1. 4H-SiC, vanadium replacing silicon next to a silicon antisite on the carbon site, 4H polytype, charge -1, spin 1, on the quasi-cubic site of C and the quasi-cubic site of Si, about C3v symmetry, nucleus: Si with 4 C at 1.89 to 1.91 Å, 4.33 Å from the atom with the most spin: HSE06 (remark: the isotropic part lacks core polarization) ²⁹Si HFC Axx (principal value of smallest magnitude) 1.96 MHz, ²⁹Si A-tensor principal component of second-largest magnitude 1.96 MHz, largest-magnitude principal component of A(²⁹Si) 2.29 MHz